According to r2SCAN ΔSCF on r2SCAN+rVV10 geometries, a surface O atom (bonded to Ga, and to Mo of the adsorbate; 0.3 Å above the adsorbate-free surface's top heavy atom) beside reacted MoO2Cl2 (split into ClMoO2 (on Ga and O) and Cl (on Zn)) on clean amorphous InGaZnO4 surface (coverage = 0.86/nm2) (remark: its lab check passed, but had no case like this; one small patch, and a learned potential made the glass; other products may be lower; less sure, as electrons probably drifted into a level that the hole pulls down) has an O 1s BE (vs. E_vac of the adsorbate-free surface, one-point calibration to experiment) of 537.95 eV, a binding energy offset of the oxygen 1s photoemission peak from the substrate's own peak of 1.91 eV and a core-hole screening contribution to the O 1s BE shift relative to the substrate signal of 0.03 eV.
At the HSE06 ΔSCF on r2SCAN+rVV10 geometries level, a surface O atom (bonded to Si, and to Si of the adsorbate; 0.1 Å above the adsorbate-free surface's top heavy atom) beside the adsorbed product of the step O-H* + Si2H6 → O-SiH3* + SiH4 on OH-terminated α-cristobalite SiO2(101) bearing 4.9 single Si–OH groups per square nanometer (coverage = 0.61/nm2) (remark: its lab check passed, but had no case like this; the product may have lower forms) shows an O 1s BE (vs. E_vac of the adsorbate-free surface, one-point calibration to experiment) of 537.91 eV and a binding energy offset of the oxygen 1s photoemission peak from the substrate's own peak of -0.04 eV.
At the HSE06 ΔSCF on r2SCAN+rVV10 geometries level, a surface O atom (bonded to H and Hf, and to Zr of the adsorbate; 0.1 Å above the adsorbate-free surface's top heavy atom) beside the adsorbed product of the step O-H* + ZrCl4 → O-ZrCl3* + HCl on hydroxylated monoclinic HfO2(-111), with 2.3 terminal OH and 2.3 bridging OH per nm² (coverage 0.76 per nm²) (remark: its lab check passed, but had no case like this; the product may have lower forms) shows an O 1s BE (vs. E_vac of the adsorbate-free surface, one-point calibration to experiment) of 537.16 eV and a binding energy offset of the oxygen 1s photoemission peak from the substrate's own peak of 1.97 eV.
At the HSE06 ΔSCF on r2SCAN+rVV10 geometries level, a surface O atom (bonded to H and 2 Al, and to Br of the adsorbate; donating 2 H bonds to O; 0.1 Å above the adsorbate-free surface's top heavy atom) beside intact adsorbed BrF3 on hydroxyl-terminated α-Al2O3(0001) at a bridging OH coverage of 15.3 nm⁻² (coverage = 0.73/nm2) (remark: its lab check passed, but had no case like this) shows an O 1s BE (vs. E_vac of the adsorbate-free surface, one-point calibration to experiment) of 536.02 eV and a binding energy offset of the oxygen 1s photoemission peak from the substrate's own peak of 1.87 eV.
According to LAK ΔSCF on r2SCAN geometries, an O atom (bonded to 4 Hf at 2.06 to 2.38 Å; 4.5 Å into the monoclinic HfO2(010) from the electrode's outer plane) in a stack of O-enriched TiN(001)/monoclinic HfO2(010)/TiN(001) heterostructure (O excess of 7.5 nm⁻²) (remark: atoms' shifts narrowly missed their lab check; one small model of the interface; the oxide's binding energies are probably too high) has an O 1s XPS peak position in binding energy (E_F = 0, calibrated to one measured peak) of 530.87 eV.
According to HSE06 ΔSCF on r2SCAN+rVV10 geometries, a surface O atom (bonded to H and 2 Zr; level with the surface's top heavy atom; one of 4 alike) of hydroxylated monoclinic ZrO2(001) surface (7.5 bridging OH/nm²) (remark: its lab check passed, but had no case like this) has an O 1s ionization potential (IP, relative to vacuum, aligned to one experimental line) of 536.25 eV and a binding energy offset of the oxygen 1s photoemission peak from the substrate's own peak of 1.21 eV.
According to r2SCAN ΔSCF on r2SCAN+rVV10 geometries, an O atom (bonded to C, and to 2 Mo of the surface) of intact adsorbed EtCOOH on p(2×1)-O/Mo(110) (0.5 ML, threefold hollow) (coverage = 0.89/nm2) (remark: its lab check passed, but had no case like this) has a BE(O 1s) relative to the Fermi edge with single-line experimental calibration of 532.91 eV.
At the PBEsol ΔSCF on r2SCAN+rVV10 geometries level, a surface O atom (bonded to 4 Mg, and to Al of the adsorbate; 0.4 Å above the adsorbate-free surface's top heavy atom) beside intact adsorbed AlCl3 on pristine MgO (100) facet (coverage = 0.71/nm2) (remark: its lab check passed, but had no case like this) shows an O 1s BE (vs. E_vac of the adsorbate-free surface, one-point calibration to experiment) of 535.31 eV and a binding energy offset of the oxygen 1s photoemission peak from the substrate's own peak of 1.27 eV.
At the HSE06 ΔSCF on r2SCAN+rVV10 geometries level, a surface O atom (bonded to H and Zn, and to B of the adsorbate; 0.7 Å above the adsorbate-free surface's top heavy atom) beside reacted BCl3 (split into BCl (on O) and 2 × Cl (on Zn)) on hydroxylated wurtzite ZnO(0001) surface with 5.6 OH per nm² in bridge sites (coverage = 0.92/nm2) (remark: its lab check passed, but had no case like this; the slab has an unscreened polarization field; the slab's own field lowers the top's lines by roughly 0.2 eV against the substrate's; other products may be lower) shows an O 1s BE (vs. E_vac of the adsorbate-free surface, one-point calibration to experiment) of 536.87 eV and a binding energy offset of the oxygen 1s photoemission peak from the substrate's own peak of 3.76 eV.
At the HSE06 ΔSCF on r2SCAN+rVV10 geometries level, a surface O atom (bonded to 2 La, and to Hf of the adsorbate; 0.2 Å below the adsorbate-free surface's top heavy atom; one of 2 alike) beside the adsorbed product of the step O-H* + O-Hf(NMe2)3* → (O)2Hf(NMe2)2* + HNMe2 (earlier: Hf(NMe2)4 binds at O-H and loses NMe2 as HNMe2) on hydroxylated hexagonal La2O3(0001), with 10.0 OH per nm² (coverage 0.83 per nm²) (remark: its lab check passed, but had no case like this; one of several forms of this termination; the surface is metastable, as it has a lower form; the product may have lower forms; a little less sure, as it converged slowly) shows an O 1s BE (vs. E_vac of the adsorbate-free surface, one-point calibration to experiment) of 532.47 eV.
According to PBEsol ΔSCF on r2SCAN+rVV10 geometries, an O atom (in O2S; bonded to S, and to Si of the surface) of reacted SO2 (inserted into a surface Si-Si bond) on H–Si(100)(2×1) with one Si–H bond per dimer atom (coverage = 0.85/nm2) (remark: its lab check passed, but had no case like this; other products may be lower) has an O 1s BE (vs. E_vac of the adsorbate-free surface, one-point calibration to experiment) of 536.36 eV.